Crystal & Symmetry & System & Theory & Remark & Result \\
\hline
Ag$_3$Rb$_2$CsAs$_2$ & R$\bar{3}$m & neutral Rb vacancy, 32-atom cell, μ$_i$ = μ$_i$(pure element) & DFT-HSE06 & doubtful: it includes the strain energy of another functional's geometry & E$_{form}$ 2.15 eV \\
(110) Al$_3$CoRh$_2$ surface & P4/mmm & 8.3 Å thick layer & DFT-HSE06 & - & calculated bandgap 0.00 eV \\
(11$\bar{2}$0) CaBaAs$_2$ surface & P$\bar{6}$m2 & 9.5 Å thick layer & TASK & - & conduction band minimum below the vacuum level 1.76 eV \\
melilite-type CuSr$_2$Si$_2$O$_7$ & - & Sr-site La, substitution level 1/8 & DFT-HSE06 & doubtful & calculated maximum gap around the Fermi energy 2.314 eV \\
BaGaAlTe4 & - & (100) film, about 8 Å thick (on the ordered crystal's own axes), with Se for the outermost Te & TASK & - & ionization potential (IP) 5.76 eV \\
(110) FeCrSb$_4$ surface & P2/m & 11.1 Å thick layer & DFT-HSE06 & - & work function 4.64 eV \\
NaLi2CrO4 & I-42m & (100) surface, 5.0 Å film & DFT-HSE06 & - & net magnetic moment μ 0.12 μB/atom \\
ScInAl & P-6m2 & neutral In-on-Al antisite, 36-atom cell & DFT-r2SCAN & - & near-Fermi-level density of states (DOS, window half-width ≈ 0.4 eV) 0.410 states/eV per atom \\
Ge$_3$Si$_{13}$ & Pmm2 & neutral Si vacancy (site 9 of 9), 32-site supercell, μ_Ge at the Ge-rich limit & rev-vdW-DF2 & doubtful: it includes the strain energy of another functional's geometry & E$_{form}$ 2.70 eV \\
(11$\bar{2}$0) In$_4$NP$_3$ surface & P3m1 & 8.0 Å thick layer & DFT-r2SCAN & - & avg. NN distance r$_{NN}$ 2.362 Å; vertical distance between the film's topmost and bottommost nuclei 6.877 Å; closest atom–atom distance 2.054 Å \\
(11$\bar{2}$0) AlMo$_2$C surface & R3m & 4.5 Å thick layer & MACE-MPA-0 (machine-learned potential) & - & surface energy 2.45 J/m² \\
FrHO & Cmc21 & - & DFT-HSE06 & - & G$_H$ 5.44 GPa; E$_{VRH}$ 13.39 GPa; Poisson's ratio (Hill) 0.231; speed of sound (longitudinal, polycrystalline) 1.566 km/s; isotropic aggregate V$_S$ 0.926 km/s; Debye characteristic temperature from elastic data 110.8 K \\
BaPdIn & C2/m & - & DFT-r2SCAN & - & lattice parameter a 12.63 Å; b-axis length 4.738 Å; length of lattice vector c 5.976 Å; theoretical density 6.761 g/cm^3; avg. NN distance r$_{NN}$ 2.825 Å; β (conventional cell) 100.1 ° \\
Rb5CoTeO2 & P4/mmm & neutral Rb vacancy (13-fold site), 36-atom cell, from the pure elements & r2SCAN+rVV10 & - & E$_{form}$ 1.34 eV \\
Cs$_2$PSe$_5$ & P$\bar{1}$ & P-site Te, substitution level 1/4 & r2SCAN+D3(BJ) & - & net spin magnetisation per cell 1 Bohr magnetons; largest atomic spin magnetic moment 0.237 Bohr magnetons \\
Au3Ag7 & C2/m & (110) surface, 7.8 Å film & OFR2 & - & work function 4.27 eV \\
TiNb & P4/mmm & (110) surface, 9.7 Å film & DFT-HSE06 & - & calculated bandgap 0.00 eV \\
Ca2ZnNAs & P21/m & - & DFT-r2SCAN & - & lattice parameter a 6.689 Å; b-axis length 3.847 Å; length of lattice vector c 8.009 Å; theoretical density 3.961 g/cm^3; avg. NN distance r$_{NN}$ 2.209 Å; β (conventional cell) 107.5 ° \\
YNi11Si & C2/m & neutral Ni vacancy (next to 8 Ni and 2 Si), 26-atom cell, from the pure elements & PET-OMat-S (machine-learned potential) & - & E$_{form}$ 1.29 eV \\
WMo2S5Te & Cm & sheet, 2 layers & HSE12s & - & calculated bandgap 1.06 eV \\
SrS$_2$ & C2/c & - & MACE-MPA-0 (machine-learned potential) & - & average volume per atom 26.3 Å³ per atom \\
TaNb3Ru12 & Im-3m & - & PET-MAD-S 1.6 (machine-learned potential) & - & isotropic aggregate V$_S$ 2.723 km/s; Debye characteristic temperature from elastic data 372.8 K \\
Pd$_8$Te$_7$Cl & Cm & near configuration & MS0 & - & near-Fermi-level density of states (DOS, window half-width ≈ 0.4 eV) 0.501 states/eV per atom \\
MgRuGa & - & (100) film, about 10 Å thick (on the ordered crystal's own axes) & DFT-HSE06 & - & near-Fermi-level density of states (DOS, window half-width ≈ 0.2 eV) 0.317 states/eV per atom \\
InZnCu$_{14}$ & P4/mmm & neutral Cu vacancy (site 4 of 5), 32-atom cell, μ$_i$ = μ$_i$(pure element) & DFT-PBEsol & - & E$_{form}$ 1.37 eV \\
MgCuP & P63mc & (10-10) surface, 10.2 Å film & DFT-HSE06 & - & conduction band minimum below the vacuum level 4.01 eV \\
BiTaTi$_2$ & P4/mmm & - & PET-OMAD-S (machine-learned potential) & - & E$_f$ -0.11 eV/atom \\
Al$_2$B$_5$N$_7$ & Cm & - & r2SCAN+rVV10 & - & calculated maximum gap around the Fermi energy 2.410 eV; calculated energy gap between occupied and unoccupied states 2.410 eV \\
Hg4ZnSe2Te3 & Imm2 & (100) surface, 6.6 Å film & DFT-PBEsol & - & ionization potential (IP) 4.97 eV \\
BiPd$_6$Ti & P4/mmm & neutral Ti vacancy, 32-atom cell, μ$_i$ = μ$_i$(pure element) & DFT-HSE06 & doubtful: it includes the strain energy of another functional's geometry & E$_{form}$ 3.19 eV \\
AlNb$_8$ & Fmmm & - & DFT-PBEsol & - & near-Fermi-level density of states (DOS, window half-width ≈ 0.4 eV) 1.050 states/eV per atom \\
TaHf$_3$S$_7$Se & P3m1 & neutral S vacancy (site 4 of 7), 36-atom cell, μ$_i$ = μ$_i$(pure element) & r2SCAN-L & doubtful: it includes the strain energy of another functional's geometry & E$_{form}$ 2.71 eV \\